Computed values

PBEsol run on hexagonal vanadium monosulfide (VS) (P-6m2, no. 187) finished: elastic constant C33 = 446.7 GPa, elastic constant C44 = 146.9 GPa, highest zone-centre vibration of the computed cell = 422.1 cm⁻¹, Poisson's ratio (Hill average) = 0.214, longitudinal speed of sound in a polycrystal = 8.207 km/s, transverse speed of sound in a polycrystal = 4.953 km/s